DFT results

We ran r2SCAN on an O atom (bonded to 3 In and 1 Zn; 2.87 Å from the defect) at interstitial H (charge -1; as H on metal; nearest metals In at 1.8 Å, In at 1.9 Å, Zn at 3.1 Å, In at 3.3 Å and Ga at 3.3 Å) in amorphous mixed oxide of indium, gallium and zinc in the atomic proportions 4:1:1 (remark: not checked against measurements; a learned potential made the glass; usually not the lowest form at this charge; without the cell's charged background, about 0.2 eV higher per unit of positive charge; with the core hole its sign may differ) and found that its O 1s BE shift (initial state only) vs. mean O BE of the defect-free film is 0.12 eV and its initial-state O 1s core-level binding energy shift relative to the same atom in the defect-free structure is 0.31 eV.

When an O atom (bonded to 2 In and 2 Ga; 2.54 Å from the defect) at an O vacancy holding one H (charge +1; as H on metal; the missing O was bonded to 2 In and 2 Ga; nearest metals Ga at 1.9 Å, In at 2.2 Å, Ga at 2.6 Å, In at 2.8 Å and In at 3.5 Å) in amorphous InGaZnO4 quenched at 270 K/ps is calculated with r2SCAN (remark: not checked against measurements; a learned potential made the glass; without the cell's charged background, about 0.2 eV higher per unit of positive charge; with the core hole its sign may differ), the O 1s BE shift (initial state only) vs. mean O BE of the defect-free film is -0.02 eV and the initial-state O 1s core-level binding energy shift relative to the same atom in the defect-free structure is -0.17 eV.

When an O atom (bonded to 3 Ga and 1 Zn; to 2 Ga and 1 Zn without the defect; 2.48 Å from the defect) at an O vacancy holding two H (charge 0; as two H on metals; the missing O was bonded to 1 In, 1 Ga and 2 Zn; nearest metals In at 1.9 Å, Ga at 2.0 Å, Zn at 2.1 Å, Zn at 2.2 Å and Zn at 3.6 Å) in amorphous mixed oxide of indium, gallium and zinc in the atomic proportions 2:1:1 is calculated with r2SCAN (remark: not checked against measurements; a learned potential made the glass; with the core hole its sign may differ), the O 1s BE shift (initial state only) vs. mean O BE of the defect-free film is 0.75 eV and the initial-state O 1s core-level binding energy shift relative to the same atom in the defect-free structure is 0.17 eV.

We ran r2SCAN on an O atom (bonded to 3 Ga; 2.56 Å from the defect) at interstitial H (charge -1; as a hydroxyl; nearest metals Ga at 2.0 Å, Ga at 2.5 Å, Ga at 2.5 Å, Ga at 3.1 Å and Ga at 3.7 Å) in amorphous-phase Ga2O3 (remark: not checked against measurements; a learned potential made the glass; metals trap two of the electrons, and in HSE06 such forms are almost never as stable as charge +1; without the cell's charged background, about 0.2 eV higher per unit of positive charge; with the core hole its sign may differ) and found that its O 1s BE shift (initial state only) vs. mean O BE of the defect-free film is -0.44 eV and its initial-state O 1s core-level binding energy shift relative to the same atom in the defect-free structure is -0.48 eV.

We ran r2SCAN on an O atom (of a hydroxyl; neighbours Zn at 2.02 Å (which has 5 O), Zn at 2.19 Å (4 O), In at 2.21 Å (5 O); H at 0.978 Å; 0.98 Å from the defect) at interstitial H (charge +1; as a hydroxyl; nearest metals Zn at 2.3 Å, Ga at 2.5 Å, In at 2.7 Å, Zn at 2.8 Å and Ga at 3.0 Å) in amorphous mixed oxide of indium, gallium and zinc in the atomic proportions 1:2:1 (remark: not checked against measurements; a learned potential made the glass; includes a lasting rearrangement of the glass; without the cell's charged background, about 0.2 eV higher per unit of positive charge; with the core hole its sign may differ) and found that its O 1s BE shift (initial state only) vs. mean O BE of the defect-free film is 0.62 eV and its initial-state O 1s core-level binding energy shift relative to the same atom in the defect-free structure is 0.67 eV.

We ran r2SCAN on an O atom (bonded to 3 In; 1.78 Å from the defect) at interstitial H (charge +1; as a hydroxyl; nearest metals Zn at 2.3 Å, Zn at 2.4 Å, Zn at 2.8 Å, In at 2.9 Å and Zn at 2.9 Å) in amorphous mixed oxide of indium, gallium and zinc in the atomic proportions 4:2:3 (remark: not checked against measurements; a learned potential made the glass; without the cell's charged background, about 0.2 eV higher per unit of positive charge; with the core hole its sign may differ) and found that its O 1s BE shift (initial state only) vs. mean O BE of the defect-free film is 0.05 eV and its initial-state O 1s core-level binding energy shift relative to the same atom in the defect-free structure is 0.23 eV.

We ran r2SCAN on an O atom (bonded to 1 In and 2 Ga; 3.51 Å from the defect) at an O vacancy holding one H (charge -1; as H on metal; the missing O was bonded to 1 In and 2 Ga; nearest metals In at 1.5 Å, Ga at 1.7 Å, Ga at 2.7 Å, Ga at 3.5 Å and In at 3.7 Å) in amorphous In-Ga-O with In:Ga = 1:1 (remark: not checked against measurements; a learned potential made the glass; metals trap two of the electrons, and in HSE06 such forms are almost never as stable as charge +1; without the cell's charged background, about 0.2 eV higher per unit of positive charge; with the core hole its sign may differ) and found that its O 1s BE shift (initial state only) vs. mean O BE of the defect-free film is -0.33 eV and its initial-state O 1s core-level binding energy shift relative to the same atom in the defect-free structure is -0.20 eV.

When an O atom (bonded to 2 In and 1 Zn; 1.65 Å from the defect) at interstitial H (charge +1; as a hydroxyl; nearest metals Zn at 2.5 Å, In at 2.7 Å, In at 2.7 Å, In at 2.7 Å and Zn at 2.9 Å) in amorphous mixed oxide of indium, gallium and zinc in the atomic proportions 2:1:3 is calculated with r2SCAN (remark: not checked against measurements; a learned potential made the glass; includes a lasting rearrangement of the glass; without the cell's charged background, about 0.2 eV higher per unit of positive charge; with the core hole its sign may differ), the O 1s BE shift (initial state only) vs. mean O BE of the defect-free film is -0.11 eV and the initial-state O 1s core-level binding energy shift relative to the same atom in the defect-free structure is 0.05 eV.

We ran r2SCAN on an O atom (bonded to 2 In, 1 Ga and 1 Zn; 3.19 Å from the defect) at an O vacancy holding two H (charge 0; as two H on metals; the missing O was bonded to 2 In and 2 Zn; nearest metals In at 2.2 Å, In at 2.2 Å, Zn at 2.6 Å, Zn at 3.1 Å and In at 3.7 Å) in amorphous In-Ga-Zn oxide (In:Ga:Zn = 2:1:2) (remark: not checked against measurements; a learned potential made the glass; with the core hole its sign may differ) and found that its O 1s BE shift (initial state only) vs. mean O BE of the defect-free film is 0.03 eV and its initial-state O 1s core-level binding energy shift relative to the same atom in the defect-free structure is -0.21 eV.

We ran r2SCAN on an O atom (bonded to 4 In; 2.80 Å from the defect) at interstitial H (charge -1; as H on metal; nearest metals In at 1.8 Å, In at 2.2 Å, Ga at 2.6 Å, In at 2.8 Å and In at 3.4 Å) in amorphous mixed oxide of indium, gallium and zinc in the atomic proportions 3:1:1 (remark: not checked against measurements; a learned potential made the glass; usually not the lowest form at this charge; includes a lasting rearrangement of the glass; without the cell's charged background, about 0.2 eV higher per unit of positive charge; with the core hole its sign may differ) and found that its O 1s BE shift (initial state only) vs. mean O BE of the defect-free film is 0.46 eV and its initial-state O 1s core-level binding energy shift relative to the same atom in the defect-free structure is 0.21 eV.

When an O atom (bonded to 3 In and 1 Zn; 3.89 Å from the defect) at an O vacancy holding two H (charge +2; as one H on metal and a hydroxyl; the missing O was bonded to 3 In and 1 Zn; nearest metals In at 1.9 Å, In at 2.3 Å, Zn at 2.6 Å, In at 2.8 Å and In at 3.4 Å) in amorphous mixed oxide of indium, gallium and zinc in the atomic proportions 10:1:1 is calculated with r2SCAN (remark: not checked against measurements; a learned potential made the glass; without the cell's charged background, about 0.2 eV higher per unit of positive charge; with the core hole its sign may differ), the O 1s BE shift (initial state only) vs. mean O BE of the defect-free film is -0.36 eV and the initial-state O 1s core-level binding energy shift relative to the same atom in the defect-free structure is 0.04 eV.

When an O atom (bonded to 1 Ga and 2 Zn; 3.04 Å from the defect) at an O vacancy holding one H (charge -1; as H on metal; the missing O was bonded to 2 Ga and 1 Zn; nearest metals Zn at 1.2 Å, Ga at 1.8 Å, Ga at 2.2 Å, Zn at 3.1 Å and Zn at 3.6 Å) in amorphous In-Ga-Zn oxide (In:Ga:Zn = 1:3:2) is calculated with r2SCAN (remark: not checked against measurements; a learned potential made the glass; metals trap two of the electrons, and in HSE06 such forms are almost never as stable as charge +1; includes a lasting rearrangement of the glass; without the cell's charged background, about 0.2 eV higher per unit of positive charge; with the core hole its sign may differ), the O 1s BE shift (initial state only) vs. mean O BE of the defect-free film is -0.70 eV and the initial-state O 1s core-level binding energy shift relative to the same atom in the defect-free structure is 0.01 eV.